DFT results

With PBEsol on HSE06 geometries, we obtain for a complex of a Ga atom occupying a Hf lattice site and a W atom occupying a Hf lattice site in ordered Hf$_{0.5}$Zr$_{0.5}$O$_{2}$ in Pc, monoclinic (polar orthorhombic phase, Hf and Zr in alternate (001) planes, charge 0, spin 1/2, about C1 symmetry, nucleus: Zr with 7 O at 2.02 to 2.32 Å, 3.46 Å from the atom with the most spin) (remark: hardly checked against measurements for such a metal; the isotropic part lacks core polarization) a Zr-91 spin-dipolar hyperfine constant A$_{dip}$ (A∥ = A$_{iso}$ + 2A_dip) of 0.46 MHz.
With DFT-HSE06, we obtain for a complex of a Nb atom occupying a Zr lattice site and a F interstitial in monoclinic zirconium oxide (charge -1, spin 1/2, about C1 symmetry, nucleus: Zr with 7 O at 2.04 to 2.30 Å, 3.8 Å from the atom with the most spin) (remark: hardly checked against measurements for such a metal; the isotropic part lacks core polarization) a Zr-91 spin-dipolar hyperfine constant A$_{dip}$ (A∥ = A$_{iso}$ + 2A_dip) of -0.93 MHz.